Simulation summary

Compound, Symmetry, Case, experimental value, Method, Remark, Result
θ-Al2O3, -, -, band gap 7.4 eV (θ), DFT-HSE06, -, calculated band-gap energy 6.61 eV
Mg4Hf12ON15, I4/mmm, no spin, -, DFT-r2SCAN, -, calculated band-gap energy 0.00 eV
BaZr2O5, Pnma, (010) surface, -, DFT-r2SCAN, -, surface energy σ 0.98 J/m2
Cd5Te4Se, Imm2, -, -, r2SCAN+rVV10, -, cell volume per atom 33.3 Å³/atom
HfGeSe3, Pnma, -, -, DFT-HSE06, -, calculated band-gap energy 1.31 eV
orthorhombic Cs2Zn3S4, "Ibam, orthorhombic", -, "density 4.22 g/cm³ (Cs2Mn3S4 type, directly measured density)", r2SCAN+rVV10, -, density 4.34 g/cm3; energy relative to competing phases -39 meV atom⁻¹; E_coh 3.28 eV atom⁻¹
niggliite (PtSn), -, (10-10) face, -, "RPA, on RPBE's structures", -, RPA adsorption energy of OH -0.06 eV
trigonal Sr3Ga3Ge2NbO14, "P321, trigonal", -, -, DFT-r2SCAN, -, cell volume per atom 13.6 Å³/atom
trigonal ordered Ge0.125Si0.875O2, "P3_121, trigonal", -, -, DFT-HSE06, -, E_f -2.76 eV atom⁻¹
SmMoO4F, P21/c, -, -, DFT-HSE06, -, density 5.28 g/cm3
monoclinic K2Na2Gd4Nb2O13, "C2/c, monoclinic", -, -, DFT-HSE06, -, calculated band-gap energy 5.49 eV
KPdSn3, I4mm, (001) surface, -, PET-MAD, -, "adsorption energy of intact CO2 from a machine-learned potential, with geometries optimized by the same potential -0.80 eV"
orthorhombic W3Cr5, "Amm2, orthorhombic", (010) face, -, DFT-r2SCAN, -, surface energy σ 3.01 J/m2
monoclinic CuBeGaSe3, "Cc, monoclinic", -, -, DFT-r2SCAN, -, density 5.20 g/cm3; energy relative to competing phases 26 meV atom⁻¹; E_coh 3.69 eV atom⁻¹
Hf3BN2, Immm, -, -, DFT-r2SCAN, -, E_surf for the lowest-energy termination of the most easily formed face in the N-rich limit 1.67 J/m2; work function of the most stable termination of the lowest-energy surface in the N-rich limit 3.11 eV
NbW3Mo2, Imma, -, -, DFT-r2SCAN, -, crystal elongation from the Wulff construction 1; ECS flatness 1.02; Wulff area fraction of the main facet family 39 %; Wulff-shape surface energy Σγ_hkl A_hkl/ΣA_hkl 3.29 J/m2; formation energy of a 5 nm nanoparticle 0.356 eV atom⁻¹; Wadell sphericity of the Wulff polyhedron 0.95
SrCu2Sn2, C2/m, (40-1) surface, -, r2SCAN+rVV10, -, surface energy σ 0.79 J/m2
MgIn7Si4F24, P-43m, -, -, DFT-r2SCAN, -, E_f -2.71 eV atom⁻¹
cubic Ti2WIn, "Fm-3m, cubic", (110) face, -, DFT-r2SCAN, -, surface energy σ 2.05 J/m2
monoclinic Zn16Se15Cl, "Cm, monoclinic", -, -, r2SCANh, -, cell volume per atom 23.1 Å³/atom
Nb2PdSn, Fm-3m, -, -, r2SCAN+rVV10, -, magnetization M 0.00 μ_B/atom
monoclinic Mg3Co3(AsO4)4, "P2_1/c, monoclinic", -, -, r2SCAN+U, -, density 4.24 g/cm3; energy relative to competing phases 38 meV atom⁻¹
cubic ordered Cd0.25Zn0.75S, "P-43m, cubic", -, -, DFT-r2SCAN, -, bulk elastic modulus 73 GPa
orthorhombic Y3GeO7, "C222_1, orthorhombic", -, -, DFT-HSE06, -, calculated Eg (direct) 1.64 eV
zinc-blende MnTe, -, -, "MnTe (P63/mmc): cohesive energy 585 kJ/mol, or 3.03 eV per atom (heats of formation); MnTe (hexagonal, P63/mmc): density 6 g/cm³ (298 K)", r2SCAN+rVV10, -, density 4.91 g/cm3; E_coh 3.52 eV atom⁻¹
Y2Ti3O9, Pnma, -, -, "a search for hops corrected in HSE06 (with a learned potential, which alone relaxed some or all structures)", -, HSE06 migration barrier of interstitial Cu along the lowest-energy path 3.793 eV
orthorhombic Y3Bi2Te, "Immm, orthorhombic", -, -, r2SCAN+rVV10, -, density 7.39 g/cm3; energy relative to competing phases 0 meV atom⁻¹; E_coh 4.74 eV atom⁻¹; total DOS at the Fermi energy 0.32 per eV per atom
SrLaPt, Pnma, (010) surface, -, r2SCAN+rVV10, -, workfunction 2.69 eV
tetragonal Ga2MoO6, "P4_2/mnm, tetragonal", interstitial Mg atom, -, DFT-r2SCAN, "with one Ga atom pushed out of its site, with the framework broken", binding energy for single-Mg insertion 3.60 eV
monoclinic B4C, "Cm, monoclinic", -, -, a search for surface states (r2SCAN), may differ on a face or cut of like energy, calculated portion of the bandgap spanned by surface states 3.22 eV
rhombohedral Bi3AsTe6, "R3m, rhombohedral", -, -, DFT-HSE06, -, magnetization M 0.00 μ_B/atom
monoclinic NaCaFeReO6, "P2_1, monoclinic", neutral O-site vacancy, -, DFT-r2SCAN, -, total magnetic moment difference (cell with one vacancy minus perfect cell) -2 μ_B